{"compound": "InGa3Al2N6", "space_group": "P3m1", "system": "neutral N interstitial, 36-atom cell, from the pure elements", "method": "MACE-MPA-0+D3(BJ) (machine-learned potential)", "remark": "doubtful", "E_f [eV]": 3.0}
{"compound": "InGa6As2Sb5", "space_group": "No. 160", "system": "Cd-on-Ga substitution (Cd(Ga)) (site 6 of 6), 5.56% Cd", "method": "PBEsol", "unit-cell edge length a [Å]": 4.280, "c-axis lattice parameter [Å]": 73.72, "mean dopant–neighbour distance over the 4 closest atoms [Å]": 2.727, "relative change in volume per atom [%]": 0.546}